DFT results

| Crystal | Space group | Case | Method | Remark | Migration barrier within the (001) plane [eV] | Upper bound on the migration barrier for three-dimensional diffusion [eV] | Dissolution energy of Pd at the rate-limiting saddle point (reference: bulk palladium) [eV] |
|---|---|---|---|---|---|---|---|
| N3 Ta4 | I4/mmm, tetragonal | interstitial Pd (Pd_i) diffusion, vacancy-ordered B1 superstructure | optB86b-vdW on r2SCAN geometries | not checked against measurements | 4.19 | 4.66 | 8.65 |